DFT results

the gas-phase reaction Ta(NMe2)2 → Ta(NMe2) + NMe2 by a collision-limit estimate on PBE0-D3(BJ) (remark: not checked against measurements) => log10 of an upper bound on the high-pressure rate constant in s⁻¹ (200 °C) -23.1, log10 of an upper bound on the high-pressure rate constant in s⁻¹ (300 °C) -15.6, log10 of an upper bound on the high-pressure rate constant in s⁻¹ (400 °C) -10.4
gas-phase reaction HfF4(NH2Me) → HfF4 + MeNH2 by a collision-limit estimate on ωB97M-V//PBE0-D3(BJ) (remark: not checked against measurements) => log10 of an upper bound on the high-pressure rate constant in s⁻¹ (200 °C) 5.3, log10 of an upper bound on the high-pressure rate constant in s⁻¹ (300 °C) 7.4, log10 of an upper bound on the high-pressure rate constant in s⁻¹ (400 °C) 8.9
gas-phase reaction CuCl(PMe3) → CuCl + PMe3 by a collision-limit estimate on CCSD(T)//PBE0-D3(BJ) (remark: not checked against measurements) => log10 of an upper bound on the high-pressure rate constant in s⁻¹ (200 °C) -8.1, log10 of an upper bound on the high-pressure rate constant in s⁻¹ (300 °C) -3.6, log10 of an upper bound on the high-pressure rate constant in s⁻¹ (400 °C) -0.5
gas-phase reaction MoCl2(NH2)3 → MoCl(NH2)3 + Cl by a collision-limit estimate on CCSD(T)//PBE0-D3(BJ) (remark: not checked against measurements; a ground state's spin is unsure) => log10 of an upper bound on the high-pressure rate constant in s⁻¹ (200 °C) -18.0, log10 of an upper bound on the high-pressure rate constant in s⁻¹ (300 °C) -11.7, log10 of an upper bound on the high-pressure rate constant in s⁻¹ (400 °C) -7.3
gas-phase reaction [La(NMe2)3]2 → 2 La(NMe2)3 by a collision-limit estimate on PBE0-D3(BJ) (remark: not checked against measurements) => log10 of an upper bound on the high-pressure rate constant in s⁻¹ (200 °C) -2.1, log10 of an upper bound on the high-pressure rate constant in s⁻¹ (300 °C) 1.7, log10 of an upper bound on the high-pressure rate constant in s⁻¹ (400 °C) 4.3
the gas-phase reaction RuF2 → RuF + F by a collision-limit estimate on PBE0-D3(BJ) (remark: not checked against measurements; spin-orbit coupling is treated only roughly) => log10 of an upper bound on the high-pressure rate constant in s⁻¹ (200 °C) -39.8, log10 of an upper bound on the high-pressure rate constant in s⁻¹ (300 °C) -30.0, log10 of an upper bound on the high-pressure rate constant in s⁻¹ (400 °C) -23.1
gas-phase reaction SnMe3(OAc) → SnMe3 + OAc by a collision-limit estimate on ωB97M-V//PBE0-D3(BJ) (remark: not checked against measurements) => log10 of an upper bound on the high-pressure rate constant in s⁻¹ (200 °C) -25.9, log10 of an upper bound on the high-pressure rate constant in s⁻¹ (300 °C) -18.0, log10 of an upper bound on the high-pressure rate constant in s⁻¹ (400 °C) -12.4
gas-phase reaction SbEt3 → SbEt2 + Et by a collision-limit estimate on PBE0-D3(BJ) (remark: not checked against measurements) => log10 of an upper bound on the high-pressure rate constant in s⁻¹ (200 °C) -4.8, log10 of an upper bound on the high-pressure rate constant in s⁻¹ (300 °C) -0.4, log10 of an upper bound on the high-pressure rate constant in s⁻¹ (400 °C) 2.6
gas-phase reaction BaEt2 → BaEt + Et by a collision-limit estimate on r²SCAN-D4//PBE0-D3(BJ) (remark: not checked against measurements) => log10 of an upper bound on the high-pressure rate constant in s⁻¹ (200 °C) 0.8, log10 of an upper bound on the high-pressure rate constant in s⁻¹ (300 °C) 4.0, log10 of an upper bound on the high-pressure rate constant in s⁻¹ (400 °C) 6.3
gas-phase reaction Co(CO)2(NO)(PH3) → Co(CO)2(NO) + PH3 by a collision-limit estimate on PBE0-D3(BJ) (remark: not checked against measurements; the functionals disagree widely) => log10 of an upper bound on the high-pressure rate constant in s⁻¹ (200 °C) 4.6, log10 of an upper bound on the high-pressure rate constant in s⁻¹ (300 °C) 7.0, log10 of an upper bound on the high-pressure rate constant in s⁻¹ (400 °C) 8.6
gas-phase reaction Si(GeH3)(OMe)3 → Si(OMe)3 + GeH3 by a collision-limit estimate on CCSD(T)//PBE0-D3(BJ) (remark: not checked against measurements) => log10 of an upper bound on the high-pressure rate constant in s⁻¹ (200 °C) -17.8, log10 of an upper bound on the high-pressure rate constant in s⁻¹ (300 °C) -11.5, log10 of an upper bound on the high-pressure rate constant in s⁻¹ (400 °C) -7.1
gas-phase reaction GaHBr2 → GaBr2 + H by a collision-limit estimate on r²SCAN-D4//PBE0-D3(BJ) (remark: not checked against measurements) => log10 of an upper bound on the high-pressure rate constant in s⁻¹ (200 °C) -16.8, log10 of an upper bound on the high-pressure rate constant in s⁻¹ (300 °C) -11.0, log10 of an upper bound on the high-pressure rate constant in s⁻¹ (400 °C) -6.9